First-principles data

According to r2SCAN meta-GGA, the (01-15) surface of Hf2AuAl3 [R-3m] has a workfunction of 4.12 eV.
At the r2SCAN meta-GGA level, a (10-10) slab of MgCu2 [P6_3/mmc, No. 194] shows a workfunction of 3.79 eV.